First-principles data

H elimination from adsorbed SiH3Cl to adsorbed SiH2Cl on Si-terminated IrSi(011) (lattice axes b < a < c) carrying 19.1 Ir/nm², lateral cell area: 1.57 nm²; optB88-vdW//rev-vdW-DF2 (remark: not checked against measurements; it may split as it lands; an adsorbed state may be short-lived); ΔE of reaction with adsorbates at infinite separation: -1.94 eV
Gd in place of Al at the 180° domain wall on (10-10) in wurtzite AlN, the zigzag inversion boundary IDB*, charge 0, one defect per 185 Å² of wall; r2SCAN+rVV10; shortest bond length of Gd at its most favorable position at the domain wall: 2.18 angstrom; Gd Bader charge at the energetically favored wall site: 1.86 e; minimum Gd bond length in the lower-energy domain: 2.18 angstrom; Bader atomic charge of Gd in the domain where it is most stable: 1.86 e
ZB BeO containing 33.3% zinc (cation basis), zero pressure, one Be32Zn16O48 SQS; HSE06 on r2SCAN+rVV10 geometries (remark: not checked against measurements); VBO vs. wurtzite phase, anion-site alignment: -0.09 eV; ΔEc relative to wurtzite (anion-aligned): -0.14 eV
Br/Si(100)-(2×1) (two Br per dimer, one on each atom), one impact of a neutral 50 eV Ar atom, incident at 55° from the normal, on a line that passes 1.80 Å from Br 2.1 Å above the top and 1.84 Å from Br 2.1 Å above the top, slab at 0 K; r2SCAN molecular dynamics (remark: not checked against measurements; one trajectory, not a mean); final count N_broken of broken slab bonds: 0.00
bare β-Si3N4(0001), surface N atom (bonded to 2 Si, and to Si of the adsorbate; 0.2 Å below the adsorbate-free surface's top heavy atom) beside reacted SiH2I2 (split into H2ISi (on N and Si) and I (on Si)), coverage 0.67 per nm²; HSE06 ΔSCF on r2SCAN+rVV10 geometries (remark: its lab check passed, but had no case like this; the surface is metastable, as it has a lower form; other products may be lower); N 1s BE (vs. E_vac of the adsorbate-free surface, one-point calibration to experiment): 403.48 eV; N 1s chemical shift referenced to the substrate's own N 1s line: 0.82 eV
gaseous SiF2(OMe), name: difluoro(methoxo)silicon; binary-encounter-Bethe (BEB) theory on G0W0 levels//ωB97X-D3(BJ) (remark: not checked against measurements); ionization rate constant Kiz for Maxwellian electrons at Te = 2 eV: 1.1e-16 m³/s; ionization rate constant Kiz for Maxwellian electrons at Te = 3 eV: 1e-15 m³/s; ionization rate constant Kiz for Maxwellian electrons at Te = 5 eV: 7.8e-15 m³/s; ionization rate constant Kiz for Maxwellian electrons at Te = 10 eV: 4.9e-14 m³/s
amorphous gallium zinc oxide with an atomic Ga:Zn ratio of 5:1, O atom (bonded to 3 Ga; 2.82 Å from the defect) at an O vacancy with one H 3.9 Å away (charge -1; as H on metal; the missing O was bonded to 2 Ga and 2 Zn; the metals nearest to the vacant site are Ga at 1.4 Å, Ga at 1.7 Å, Ga at 2.1 Å, Ga at 3.0 Å and Ga at 3.6 Å); LAK on r2SCAN geometries (remark: such values missed their lab check; a learned potential made the glass; metals trap two of the electrons); ¹⁷O quadrupole coupling constant (C_Q): 6.04 MHz
product complex of the gas-phase protolysis Rh(cod)Cp + HBr → Rh(cod)Br + CpH, singlet; cod: 1,5-cyclooctadiene; ωB97X-D3(BJ); distance between the Rh and C atoms whose bond is broken in the reaction: 2.15 angstrom; Mayer bond order (MBO) of the Rh–C bond cleaved during the reaction: 2.38; distance between the H and Br atoms whose bond is broken in the reaction: 2.61 angstrom; Mayer bond order (MBO) of the H–Br bond cleaved during the reaction: 0.00; separation of the rhodium and bromine atoms between which the reaction forms a bond: 2.58 angstrom; Mayer bond order for the rhodium–bromine bond established in the course of the reaction: 0.76
excess Re atom in non-crystalline Ru50Ti50, relaxation started from the biggest holes in the network, averaged over sites; DFT (r2SCAN) (remark: this method missed its lab check; a learned potential made the glass; other atoms move most in some hops; single hops understate the barrier to diffusion); smallest single-jump activation barrier: 1.01 eV
a (001) superlattice of perovskite BaTiO3 and BaSnO3, 1 and 1 cation planes in turn, stress-free, space group Amm2, pseudocubic axes a ≤ b; PBEsol on r2SCAN+rVV10 geometries (remark: not checked against measurements); avg. Sn Born effective charge (BEC, aa component): 4.48 e; average Sn Born charge Z* parallel to b: 4.48 e; mean Born effective charge Z*cc of Sn: 5.10 e; avg. O Born effective charge (BEC, aa component): -2.60 e; average O Born charge Z* parallel to b: -2.60 e; mean Born effective charge Z*cc of O: -2.72 e
amorphous indium zinc oxide with an atomic In:Zn ratio of 2:1, In atom (with a share of the trapped electrons; neighbours O at 2.11, 2.13, 2.13 and 2.23 Å; nearest metal In at 3.07 Å; 2.0 Å from the defect) at an O vacancy (charge 0; the missing O was bonded to 3 In; nearest metals In at 1.6 Å, In at 2.0 Å, In at 2.1 Å, Zn at 3.6 Å and Zn at 3.6 Å); HSE06 ΔSCF on r2SCAN geometries (remark: not checked against measurements; a learned potential made the glass); XPS chemical shift ΔEb of the In 3d level relative to its mean in the defect-free film: -0.05 eV
2H-tungsten(IV) selenide (P63/mmc), P dopant on a Se site, 2H polytype, at the measured lattice, charge 0, C3v symmetry, atom: the defect's P, with 3 W as neighbours; DFT (r2SCAN); on-site force constant along the stiffest axis (all other atoms fixed): 13.5 eV/Å²; on-site force constant along the intermediate principal axis (all other atoms fixed): 13.3 eV/Å²; self-force constant along the softest principal axis with the rest of the lattice frozen: 12.9 eV/Å²